First-principles data

isolated neutral Br–I diatomic system, head-on approach along the lowest potential curve found, at the stated c.m. energy / scalar-relativistic MP2 (remark: not checked against measurements) / distance of closest approach r0 at E = 1 eV 1.982 angstrom / distance of closest approach r0 at E = 3 eV 1.896 angstrom / distance of closest approach r0 at E = 10 eV 1.725 angstrom / distance of closest approach r0 at E = 30 eV 1.501 angstrom / distance of closest approach r0 at E = 100 eV 1.206 angstrom / distance of closest approach r0 at E = 300 eV 0.936 angstrom
isolated neutral O–In diatomic system, head-on approach along the lowest potential curve found, at the stated c.m. energy / scalar-relativistic PBE0 (remark: not checked against measurements) / distance of closest approach r0 at E = 1 eV 1.484 angstrom / distance of closest approach r0 at E = 3 eV 1.429 angstrom / distance of closest approach r0 at E = 10 eV 1.307 angstrom / distance of closest approach r0 at E = 30 eV 1.134 angstrom / distance of closest approach r0 at E = 100 eV 0.891 angstrom / distance of closest approach r0 at E = 300 eV 0.671 angstrom
isolated neutral Y–Rh diatomic system, head-on approach along the lowest potential curve found, at the stated c.m. energy / scalar-relativistic MP2 (remark: not checked against measurements) / distance of closest approach r0 at E = 100 eV 1.115 angstrom / distance of closest approach r0 at E = 300 eV 0.904 angstrom / distance of closest approach r0 at E = 3000 eV 0.4754 angstrom
an isolated pair of neutral Cl and Co atoms, lowest electronic state found, head-on collision, by centre-of-mass energy / scalar-relativistic PBE0 (remark: not checked against measurements) / distance of closest approach r0 at E = 1 eV 1.558 angstrom / distance of closest approach r0 at E = 3 eV 1.492 angstrom / distance of closest approach r0 at E = 10 eV 1.343 angstrom / distance of closest approach r0 at E = 30 eV 1.138 angstrom / distance of closest approach r0 at E = 100 eV 0.884 angstrom / distance of closest approach r0 at E = 300 eV 0.687 angstrom
isolated neutral O–Mn diatomic system, head-on approach along the lowest potential curve found, at the stated c.m. energy / scalar-relativistic r2SCAN (remark: not checked against measurements) / distance of closest approach r0 at E = 1000 eV 0.3721 angstrom / distance of closest approach r0 at E = 3000 eV 0.2309 angstrom
an isolated pair of neutral Ca and Nb atoms, lowest electronic state found, head-on collision, by centre-of-mass energy / scalar-relativistic ωB97M-V (remark: not checked against measurements) / distance of closest approach r0 at E = 1 eV 2.106 angstrom / distance of closest approach r0 at E = 3 eV 1.865 angstrom / distance of closest approach r0 at E = 10 eV 1.595 angstrom / distance of closest approach r0 at E = 30 eV 1.341 angstrom / distance of closest approach r0 at E = 100 eV 1.053 angstrom / distance of closest approach r0 at E = 300 eV 0.811 angstrom
isolated neutral Si–Mo diatomic system, head-on approach along the lowest potential curve found, at the stated c.m. energy / scalar-relativistic CCSD(T) (remark: not checked against measurements) / distance of closest approach r0 at E = 1 eV 1.760 angstrom / distance of closest approach r0 at E = 3 eV 1.670 angstrom / distance of closest approach r0 at E = 10 eV 1.493 angstrom / distance of closest approach r0 at E = 100 eV 1.011 angstrom / distance of closest approach r0 at E = 300 eV 0.760 angstrom / distance of closest approach r0 at E = 1000 eV 0.520 angstrom
isolated neutral Fe–Cu diatomic system, head-on approach along the lowest potential curve found, at the stated c.m. energy / scalar-relativistic Hartree-Fock (remark: not checked against measurements) / distance of closest approach r0 at E = 3000 eV 0.3738 angstrom
an isolated pair of neutral I and Os atoms, lowest electronic state found, head-on collision, by centre-of-mass energy / scalar-relativistic ωB97M-V (remark: not checked against measurements) / distance of closest approach r0 at E = 300 eV 1.016 angstrom / distance of closest approach r0 at E = 1000 eV 0.760 angstrom / distance of closest approach r0 at E = 3000 eV 0.560 angstrom
isolated neutral Br–Sb diatomic system, head-on approach along the lowest potential curve found, at the stated c.m. energy / scalar-relativistic PBE0 (remark: not checked against measurements) / distance of closest approach r0 at E = 1000 eV 0.677 angstrom / distance of closest approach r0 at E = 3000 eV 0.4762 angstrom
an isolated pair of neutral N atoms, lowest electronic state found, head-on collision, by centre-of-mass energy / scalar-relativistic r2SCAN (remark: not checked against measurements) / distance of closest approach r0 at E = 1000 eV 0.2187 angstrom / distance of closest approach r0 at E = 3000 eV 0.1189 angstrom
isolated neutral Fe–I diatomic system, head-on approach along the lowest potential curve found, at the stated c.m. energy / scalar-relativistic MP2 (remark: not checked against measurements; less sure, as one determinant describes the pair poorly) / distance of closest approach r0 at E = 100 eV 1.110 angstrom
isolated neutral C–Mo diatomic system, head-on approach along the lowest potential curve found, at the stated c.m. energy / scalar-relativistic Hartree-Fock (remark: not checked against measurements) / distance of closest approach r0 at E = 1000 eV 0.4012 angstrom / distance of closest approach r0 at E = 3000 eV 0.2567 angstrom
isolated neutral Ar–Zr diatomic system, head-on approach along the lowest potential curve found, at the stated c.m. energy / scalar-relativistic ωB97M-V (remark: not checked against measurements) / distance of closest approach r0 at E = 1 eV 2.308 angstrom / distance of closest approach r0 at E = 3 eV 2.013 angstrom / distance of closest approach r0 at E = 10 eV 1.696 angstrom / distance of closest approach r0 at E = 30 eV 1.394 angstrom / distance of closest approach r0 at E = 100 eV 1.073 angstrom / distance of closest approach r0 at E = 300 eV 0.809 angstrom
isolated neutral Lu–Tl diatomic system, head-on approach along the lowest potential curve found, at the stated c.m. energy / scalar-relativistic PBE0 (remark: not checked against measurements; lacks spin-orbit coupling, which matters here) / distance of closest approach r0 at E = 1 eV 2.241 angstrom / distance of closest approach r0 at E = 3 eV 2.097 angstrom / distance of closest approach r0 at E = 10 eV 1.848 angstrom / distance of closest approach r0 at E = 30 eV 1.573 angstrom / distance of closest approach r0 at E = 100 eV 1.268 angstrom
isolated neutral Xe–Hf diatomic system, head-on approach along the lowest potential curve found, at the stated c.m. energy / scalar-relativistic r2SCAN (remark: not checked against measurements; lacks spin-orbit coupling, which matters here) / distance of closest approach r0 at E = 1 eV 2.586 angstrom / distance of closest approach r0 at E = 3 eV 2.272 angstrom / distance of closest approach r0 at E = 10 eV 1.931 angstrom / distance of closest approach r0 at E = 30 eV 1.620 angstrom / distance of closest approach r0 at E = 100 eV 1.287 angstrom
isolated neutral Ga–Y diatomic system, head-on approach along the lowest potential curve found, at the stated c.m. energy / scalar-relativistic Hartree-Fock (remark: not checked against measurements) / distance of closest approach r0 at E = 1000 eV 0.611 angstrom / distance of closest approach r0 at E = 3000 eV 0.4289 angstrom
isolated neutral H–He diatomic system, head-on approach along the lowest potential curve found, at the stated c.m. energy / scalar-relativistic r2SCAN (remark: not checked against measurements) / distance of closest approach r0 at E = 1 eV 1.205 angstrom / distance of closest approach r0 at E = 3 eV 0.829 angstrom / distance of closest approach r0 at E = 10 eV 0.4754 angstrom / distance of closest approach r0 at E = 30 eV 0.2846 angstrom / distance of closest approach r0 at E = 100 eV 0.1503 angstrom / distance of closest approach r0 at E = 300 eV 0.0712 angstrom
isolated neutral Fe–Ag diatomic system, head-on approach along the lowest potential curve found, at the stated c.m. energy / scalar-relativistic ωB97M-V (remark: not checked against measurements) / distance of closest approach r0 at E = 1000 eV 0.606 angstrom / distance of closest approach r0 at E = 3000 eV 0.4299 angstrom
isolated neutral Ru–Sb diatomic system, head-on approach along the lowest potential curve found, at the stated c.m. energy / scalar-relativistic r2SCAN (remark: not checked against measurements) / distance of closest approach r0 at E = 1 eV 1.935 angstrom / distance of closest approach r0 at E = 3 eV 1.857 angstrom / distance of closest approach r0 at E = 10 eV 1.697 angstrom / distance of closest approach r0 at E = 30 eV 1.488 angstrom / distance of closest approach r0 at E = 100 eV 1.219 angstrom / distance of closest approach r0 at E = 300 eV 0.960 angstrom
isolated neutral B–Hg diatomic system, head-on approach along the lowest potential curve found, at the stated c.m. energy / scalar-relativistic ωB97M-V (remark: not checked against measurements) / distance of closest approach r0 at E = 1 eV 1.797 angstrom / distance of closest approach r0 at E = 3 eV 1.609 angstrom / distance of closest approach r0 at E = 10 eV 1.361 angstrom / distance of closest approach r0 at E = 30 eV 1.115 angstrom / distance of closest approach r0 at E = 100 eV 0.857 angstrom / distance of closest approach r0 at E = 300 eV 0.644 angstrom
an isolated pair of neutral Zn and Tl atoms, lowest electronic state found, head-on collision, by centre-of-mass energy / scalar-relativistic ωB97M-V (remark: not checked against measurements; lacks spin-orbit coupling, which matters here) / distance of closest approach r0 at E = 1 eV 2.205 angstrom / distance of closest approach r0 at E = 3 eV 1.980 angstrom / distance of closest approach r0 at E = 10 eV 1.700 angstrom / distance of closest approach r0 at E = 30 eV 1.439 angstrom / distance of closest approach r0 at E = 100 eV 1.160 angstrom
isolated neutral P–K diatomic system, head-on approach along the lowest potential curve found, at the stated c.m. energy / scalar-relativistic ωB97M-V (remark: not checked against measurements) / distance of closest approach r0 at E = 1000 eV 0.4373 angstrom / distance of closest approach r0 at E = 3000 eV 0.2762 angstrom
an isolated pair of neutral Ga and Se atoms, lowest electronic state found, head-on collision, by centre-of-mass energy / scalar-relativistic LDA (remark: not checked against measurements) / distance of closest approach r0 at E = 1000 eV 0.587 angstrom / distance of closest approach r0 at E = 3000 eV 0.4088 angstrom